First-principles data

Compound, Symmetry, System, Theory, Remark, Result
Al₃AsPSb, "P3m1, no. 156", "+2% uniaxial deformation along [112̄0], cell otherwise fixed", PET-OMAD-S+D3(BJ) (machine-learned potential), -, lowest optical phonon at the zone centre (negative if imaginary) 50.32 cm⁻¹
ordered AlP₀.₅As₀.₅, "R3m, no. 160", "+2.4% biaxial strain parallel to (0001), zero out-of-plane strain", GFN1-xTB (tight binding), -, lowest optical phonon at the zone centre (negative if imaginary) 71.85 cm⁻¹
GaAlPSb, Pmm2, -, MACE-MPA-0 (machine-learned potential), -, lowest optical phonon at the zone centre (negative if imaginary) 82.38 cm⁻¹
NiWF6, R-3, -, GGA-PBE, doubtful, lowest optical phonon at the zone centre (negative if imaginary) 122.4 cm⁻¹
wurtzite InN, "P6₃mc, no. 186", under +0.75% shear between [112̄0] and [0001], PET-OMAD-S (machine-learned potential), -, lowest optical phonon at the zone centre (negative if imaginary) 78.45 cm⁻¹
HfO₄Sn, "P4/mmm, no. 123", -, r²SCAN, -, lowest optical phonon at the zone centre (negative if imaginary) -347.6 cm⁻¹; mean electronic relative permittivity 4.986; long-wavelength refractive index (mean over directions) 2.233
Cd₂HgS₂Se, "P3m1, no. 156", -, GGA-PBEsol, -, lowest optical phonon at the zone centre (negative if imaginary) 21.96 cm⁻¹
ordered Mg₀.₅Zn₀.₅, "P6̄m2, no. 187", -, GGA-PBEsol, -, lowest optical phonon at the zone centre (negative if imaginary) 161.6 cm⁻¹